Computed values

crystal	symmetry	system	method	average nearest-neighbor distance ⟨d_NN⟩ [Å]	average distance from the Ba site to its 3 nearest neighbors [Å]
trigonal BaInGeH	P3m1	on the lattice of SrInGeH	HSE06 hybrid DFT	2.274	2.602